DFT results

crystal & case & functional & diffusion energy barrier [eV] \\
\hline
β-vanadium pentoxide & vacancy-mediated oxygen self-diffusion, ion charge: -2, path: the easiest & HSE06 on a learned potential's paths & 0.95 \\